First-principles data

## hafnium dioxide (Pca2_1), Ta_Hf-Zr_Hf, charge 0, spin 1/2, about C1 symmetry, nucleus: O with 3 Hf at 2.12 to 2.24 Å and 1 Ta at 2.13 Å, 2.13 Å from the atom with the most spin
PBEsol on HSE06 geometries results
remark: the electron may be partly the host's own
¹⁷O Fermi contact term: 1.47 MHz
axial component of the ¹⁷O hyperfine tensor, (A∥ − A_iso)/2: -4.08 MHz
¹⁷O NQCC: -1.82 MHz
atomic spin population (Voronoi partitioning): 0.040 electrons

## α-aluminium oxide (R-3c), Rh_Al, charge +2, spin 1, about C1 symmetry, nucleus: O with 4 Al at 1.85 to 2.02 Å, 3.48 Å from the atom with the most spin, mean of 2 alike
r2SCAN on HSE06 geometries results
remark: in a test radical the isotropic part was over 25% off the all-electron value
¹⁷O Fermi contact term: -2.58 MHz
axial component of the ¹⁷O hyperfine tensor, (A∥ − A_iso)/2: -2.49 MHz

## monoclinic zirconium oxide, Co_Zr, charge +1, spin 2, about C1 symmetry, nucleus: O with 1 Co at 2.02 Å and 3 Zr at 2.17 to 2.51 Å, 2.02 Å from the atom with the most spin
DD-PBE0 on HSE06 geometries results
remark: a lower, rearranged state exists; the ground state is unsure
¹⁷O Fermi contact term: -4.30 MHz
axial component of the ¹⁷O hyperfine tensor, (A∥ − A_iso)/2: -1.69 MHz
¹⁷O NQCC: -4.80 MHz
atomic spin population (Voronoi partitioning): -0.008 electrons